Calculations on PbCu2Te3 (space group Imm2) with PET-OMat-S (machine-learned potential) (remark: without LO-TO splitting) yield a highest optical phonon frequency at Γ of 174 1/cm.
Calculations on Cu3Au-type Ir3V (at 6 GPa) with HSE12+SOC (remark: without LO-TO splitting) yield a highest optical phonon frequency at Γ of 206 1/cm.
Calculations on Ag2CdSnSe4 (space group I-42m) with DFT-r2SCAN (remark: without LO-TO splitting) yield a highest optical phonon frequency at Γ of 227 1/cm.
With PET-MAD-S 1.6 (machine-learned potential), we obtain for RuMo2 (space group P-3m1) (remark: without LO-TO splitting) a highest optical phonon frequency at Γ of 238 1/cm.
Calculations on Ga4InAs2Sb3 (space group R3m) (+1.5% uniaxial strain along [0001], other dimensions held) with DFT-r2SCAN (remark: without LO-TO splitting) yield a highest optical phonon frequency at Γ of 248 1/cm.
Calculations on WIn3Te2 (space group I4/mmm) with DFT-PBEsol (remark: without LO-TO splitting) yield a highest optical phonon frequency at Γ of 237 1/cm.
Calculations on Ba2SiGeO6 (space group Fm-3m) with DFT-r2SCAN (remark: without LO-TO splitting) yield a highest optical phonon frequency at Γ of 681 1/cm.
Calculations on Al2InNAs2 (space group Cm) (on the lattice of InAl2NSb2) with SevenNet-0 (machine-learned potential) (remark: without LO-TO splitting) yield a highest optical phonon frequency at Γ of 623 1/cm.